DFT results

rhombohedral Cs$_3$CuRb$_2$Sb$_2$(11-20) [R-3m] (12.5 Å thick film) was studied in HISS, where its electron affinity equals 1.60 eV.
monoclinic CdCu$_2$GeSTe$_3$(010) [Cm] (4.2 Å thick film) was studied in DFT (PBEsol), where its electron affinity equals 4.22 eV.